{"formula": "h-BN", "sg": "P63/mmc", "case": "Mg on B's site next to O on N's site, at the measured lattice, charge 0, atom: O with 2 B at 1.41 Å and 1 Mg at 1.92 Å, part of the defect", "xc": "r2SCAN ΔSCF", "remark": "such values missed their lab check", "O 1s binding energy minus that of oxygen substituting for nitrogen in charge state +1 [eV]": -2.91, "O 1s BE shift due to initial-state effects, relative to the O-on-N defect at q = +1 [eV]": -3.16, "O 1s XPS shift due to final-state effects (referenced to oxygen substituting for nitrogen in the +1 charge state) [eV]": 0.25}
{"formula": "amorphous In-Ga-O with In:Ga = 1:5", "case": "O atom (neighbours Ga at 1.80 Å (which has 6 O), Ga at 1.82 Å (4 O)), defect-free, quenched sample 5", "xc": "HSE06 ΔSCF on r2SCAN geometries", "remark": "not checked against measurements; a learned potential made the glass", "O 1s binding energy relative to the average for oxygen in the defect-free film [eV]": -0.73}